With r2SCAN, we obtain for GeSi2C2Sn [P3m1] (+5.4% shear strain between [1-100] and [11-20]) a phonon-limited resistivity at 300 K of 42.4 μΩ cm.
With r2SCAN+D3(BJ), we obtain for Sn2S2SeTe [P3m1, trigonal] (under uniaxial strain of +1% in the [1-100] direction) a calculated band gap of 0.00 eV.